First-principles data

compound & space group & theory & result \\
\hline
PbPdIO6 & C2 & r2SCAN & volume 14.5 Å³/atom \\
AlNiO6Y2 & No. 14 & r2SCAN+U & mean electron mass 5.30 m_e \\